First-principles data

When a neutral Mg interstitial in Au4MgBa2Ge3 (P-4m2, No. 115) (30-atom cell) is calculated with HSE12s, the density of states within about 0.4 eV of the Fermi level is 0.330 states/eV per atom. We ran hybrid DFT (HSE06) on AlAuHf (P31m, No. 157) and found that its density of states within about 0.4 eV of the Fermi level is 0.311 states/eV per atom. When Pd-site Ag in Zn4PdIr2 (I4/mmm, No. 139) (1 in 4) is calculated with DFT-PBEsol, the density of states within about 0.4 eV of the Fermi level is 0.280 states/eV per atom. When a neutral H interstitial in Pd2AuTe6 (P-31m) (27-atom cell) is calculated with DFT (LDA) (remark: doubtful: the cells may differ in a second way, such as a distortion that only some of them made, so their differences needn't come from the stated change), the density of states within about 0.4 eV of the Fermi level is 0.491 states/eV per atom. We ran DFT-PBEsol on Sn substituting for Ga in Ti2MnIr2CuGa2 (P-4m2) (1 in 8) and found that its density of states within about 0.4 eV of the Fermi level is 0.374 states/eV per atom. When neutral Al on the La site in AlIrLa (Pnma, No. 62) (24-atom cell) is calculated with r2SCAN+SOC, the density of states within about 0.4 eV of the Fermi level is 0.535 states/eV per atom. When Cl substituting for Se in 2H-NbSe2 (P63/mmc) (1 in 16) is calculated with r2SCAN+D3(BJ) (remark: doubtful: the cells may differ in a second way, such as a distortion that only some of them made, so their differences needn't come from the stated change), the density of states within about 0.4 eV of the Fermi level is 0.574 states/eV per atom. When LaMg2Si2 (I4/mmm, No. 139) is calculated with DFT (r2SCAN), the density of states within about 0.4 eV of the Fermi level is 0.413 states/eV per atom. When As-site Sn in AuTi4AsN2 (P-6m2, No. 187) (1 in 4) is calculated with DFT (r2SCAN), the density of states within about 0.4 eV of the Fermi level is 0.545 states/eV per atom. When Al2V3Ti5N6 (P3m1, No. 156) is calculated with r2SCAN+SOC, the density of states within about 0.4 eV of the Fermi level is 0.521 states/eV per atom. We ran r2SCAN+SOC on neutral C at an interstitial site in Pd12W (Im-3, No. 204) (26-atom cell) and found that its density of states within about 0.4 eV of the Fermi level is 0.833 states/eV per atom. We ran HISS+SOC on Pd3AgPt8Ge4 (Cm, No. 8) and found that its density of states within about 0.4 eV of the Fermi level is 0.242 states/eV per atom. When a neutral Ga vacancy in Zr4GaC2 (Cmcm) (42-atom cell) is calculated with r2SCAN+SOC, the density of states within about 0.4 eV of the Fermi level is 0.531 states/eV per atom. We ran DFT (LDA) on Au (C2/m) (remark: doubtful) and found that its density of states within about 0.4 eV of the Fermi level is 0.248 states/eV per atom. We ran DFT-PBEsol on Cr3Mo2C2 (C2/m, No. 12) and found that its density of states within about 0.4 eV of the Fermi level is 0.692 states/eV per atom, its shear modulus (Hill average) is 160.0 GPa, its Young's modulus (Hill average) is 412.8 GPa, its Poisson's ratio (Hill average) is 0.290, its longitudinal speed of sound in a polycrystal is 7.933 km/s and its transverse speed of sound in a polycrystal is 4.316 km/s. When Ag-site Zn in Ag2Mo5 (I4/mmm, No. 139) (25% Zn) is calculated with hybrid DFT (HSE06), the density of states within about 0.4 eV of the Fermi level is 0.612 states/eV per atom. When C14 Fe2Hf (P6_3/mmc, No. 194) is calculated with DFT-PBEsol, the density of states within about 0.4 eV of the Fermi level is 0.978 states/eV per atom, the spin polarisation near the Fermi level is -9.53 % and the largest spin moment on one atom is 1.656 μB. We ran DFT (LDA) on Sn3Ag2Au4 (C2/m, No. 12) and found that its density of states within about 0.4 eV of the Fermi level is 0.321 states/eV per atom. When Al-site Ge (8-fold site) in Al9Ru2Y3 (Immm, No. 71) (1 in 18) is calculated with hybrid DFT (HSE06), the density of states within about 0.4 eV of the Fermi level is 0.295 states/eV per atom. We ran DFT-PBEsol on ZrCrMo5P4 (Amm2) and found that its density of states within about 0.4 eV of the Fermi level is 0.691 states/eV per atom, its spin polarisation near the Fermi level is 18.16 %, its largest spin moment on one atom is 1.577 μB and its energy of mixing from ZrCr6P4 and ZrMo6P4 in the P-6m2 structure is 15.94 meV/atom. When Nb4Mo5 (P-3m1) is calculated with DFT (r2SCAN), the density of states within about 0.4 eV of the Fermi level is 0.545 states/eV per atom. When Zr4S5SeTe2 (Pm, No. 6) is calculated with DFT (LDA), the density of states within about 0.4 eV of the Fermi level is 0.210 states/eV per atom. We ran DFT-PBEsol on GaZnBa (P6_3/mmc, No. 194) and found that its density of states within about 0.4 eV of the Fermi level is 0.861 states/eV per atom. We ran DFT (r2SCAN) on neutral Ga on the In site (next to 9 In and 2 Sn) in Sn2GaIn6 (C2/m, No. 12) (27-atom cell) and found that its density of states within about 0.4 eV of the Fermi level is 0.441 states/eV per atom.